amorphous P10As8Se66Te16
functional: r2SCAN with HSE06's shift
remark: a learned potential made the glass; this method failed a lab check: Tauc gap, between like materials
calculated optical band gap (Tauc): 1.108 eV

amorphous Zr2Al2O7, As on Al's site
functional: HSE
remark: this method failed its lab check; a learned potential made the glass
standard deviation of the thermodynamic transition level ε(+2/+1) with respect to the VBM, over sites: 0.44 eV
standard deviation of the thermodynamic transition level ε(+1/0) with respect to the VBM, over sites: 0.35 eV
standard deviation of the thermodynamic transition level ε(0/-1) with respect to the VBM, over sites: 0.46 eV
standard deviation of the thermodynamic transition level ε(+2/0) with respect to the VBM, over sites: 0.24 eV

amorphous Ta63Ga37 oxide
functional: r2SCAN+rVV10
remark: a learned potential made the glass; this method failed its lab check; its conductivities tend to be low
thermal conductivity at 600 K from Allen-Feldman theory: 0.754 W/m·K

amorphous Ge30Sb13As12Te45
functional: r2SCAN+rVV10
remark: a learned potential made the glass; this method failed its lab check; its conductivities tend to be low
thermal conductivity at 600 K from Allen-Feldman theory: 0.154 W/m·K

a-Sn₈Ge₆Te₈₆
functional: r2SCAN+rVV10
remark: a learned potential made the glass
ρ: 5.744 g cm⁻³
Young's modulus of elasticity: 20.643 GPa
average CN: 2.580
average bond distance: 2.858 Å
ΔE_form: 0.057 eV/atom

amorphous Ge28Se39S33
functional: r2SCAN+rVV10
remark: a learned potential made the glass; this method failed its lab check; its conductivities tend to be low
thermal conductivity at 600 K from Allen-Feldman theory: 0.145 W/m·K

amorphous 69.7HfO₂·12.4Al₂O₃·9SiO₂·9ZrO₂
functional: r2SCAN+rVV10
remark: a learned potential made the glass
harmonic specific heat at 100 K: 0.130 J/g·K
harmonic specific heat at 150 K: 0.199 J/g·K
harmonic specific heat at 200 K: 0.256 J/g·K
harmonic specific heat at 250 K: 0.300 J/g·K
harmonic specific heat at 300 K: 0.333 J/g·K
harmonic specific heat at 400 K: 0.377 J/g·K

amorphous 78.7In₂O₃·14.8SnO₂·6.5Al₂O₃
functional: r2SCAN+rVV10
remark: a learned potential made the glass
average Born effective charge of Al: 2.84 e
average Born effective charge of In: 3.27 e
average Born effective charge of O: -2.14 e
average Born effective charge of Sn: 4.00 e